DFT (LDA) gives MgPbO3 (space group Pm-3m) (remark: doubtful) an electronic DOS in a window of about ±0.2 eV centered on the Fermi energy of 0.089 states/eV per atom.

SevenNet-l3i5 (machine-learned potential) predicts that CoAl3 (space group Pm-3m) (+2.4% [111] uniaxial strain) has a lowest optical phonon frequency at Γ (imaginary shown as negative) of 111.7 cm⁻¹.

hybrid DFT (HSE06) gives SnSi2Ge3 (space group Imm2) (+2.4% biaxial strain in the (001) plane) (remark: doubtful: the step to a band edge, which was taken from another method's bands, may not hold here) a computed smallest valence-to-conduction band gap at the same k-point of 0.693 eV.

DFT (r2SCAN) gives Pb2HfZrO6 (space group I4/m) a computed smallest valence-to-conduction band gap at the same k-point of 2.722 eV.

DFT-PBE predicts that a sheet of TaWTe4 has a ΔE_f of -0.19 eV atom⁻¹.

MACE-MPA-0 (machine-learned potential) predicts that HfCrCN (space group P3m1) (remark: without LO-TO splitting) has a maximum zone-center phonon frequency (no LO-TO splitting) of 549 cm⁻¹.

WC predicts that IrRhAl (space group P3m1) has an electronic DOS in a window of about ±0.2 eV centered on the Fermi energy of 0.855 states/eV per atom and a mean Fermi speed of 3.394 10⁵ m/s.

PBE+SOC gives a sheet of SiS2 (keeping the GeS2 lattice) a directional harmonic mean hole mass ⟨1/m_h*⟩⁻¹ of 0.732 m_e.